At the r2SCAN level, hydrogen interstitial defect in a-In-Zn-O, In/Zn = 1/2 (N = 156 atoms, sample 3, EF − E_CBM = 0, with respect to ½H2) (remark: a learned potential made the glass; the activation energy is too high, to judge by measurements) shows a formation energy of the most stable site plus percolation barrier for migration, charge +1 of -0.27 eV.
According to DD-PBE0, hydrogen interstitial defect in a-In-W-O, In/W = 5/1 (N = 165 atoms, sample 4, EF − E_CBM = 0, with respect to ½H2) (remark: a learned potential made the glass; the activation energy is too high, to judge by measurements on In-Ga-Zn oxides) has a formation energy of the most stable site plus percolation barrier for migration, charge +1 of 0.70 eV.
According to HSE06 (relaxed in HSE06), low-density a-InGaZnO4 (5.24 g/cm³) with interstitial H (N = 168 atoms, sample 2, EF − E_CBM = 0, with respect to ½H2) (remark: a learned potential made the glass; the activation energy is too high, to judge by measurements) has a formation energy of the most stable site plus percolation barrier for migration, charge +1 of 0.38 eV.
At the HSE06 (relaxed in HSE06) level, H interstitial in amorphous In-W-Zn-O (In:W:Zn = 3:1:2) (N = 155 atoms, sample 5, EF − E_CBM = 0, with respect to ½H2) (remark: a learned potential made the glass; the activation energy is too high, to judge by measurements on In-Ga-Zn oxides) shows a formation energy of the most stable site plus percolation barrier for migration, charge +1 of 0.71 eV.
According to HSE06 (relaxed in HSE06), interstitial H in amorphous Sn-Zn oxide (Sn:Zn = 1:2) (154-atom sample no. 3, Fermi level at the conduction band minimum, against ½H2) (remark: a learned potential made the glass; the activation energy is too high, to judge by measurements on In-Ga-Zn oxides) has a formation energy of the most stable site plus percolation barrier for migration, charge +1 of 0.33 eV.
According to HSE06 (relaxed in HSE06), H interstitial in amorphous In-Ga-Sn-O (In:Ga:Sn = 4:1:1) (N = 155 atoms, sample 6, EF − E_CBM = 0, with respect to ½H2) (remark: a learned potential made the glass; the activation energy is too high, to judge by measurements on In-Ga-Zn oxides) has a formation energy of the most stable site plus percolation barrier for migration, charge +1 of -0.11 eV.
According to r2SCAN, an extra H atom placed interstitially in amorphous In-Ga-Sn-Zn oxide with In:Ga:Sn:Zn = 2:1:1:2 (N = 145 atoms, sample 2, EF − E_CBM = 0, with respect to ½H2) (remark: a learned potential made the glass; the activation energy is too high, to judge by measurements on In-Ga-Zn oxides) has a formation energy of the most stable site plus percolation barrier for migration, charge +1 of 0.02 eV.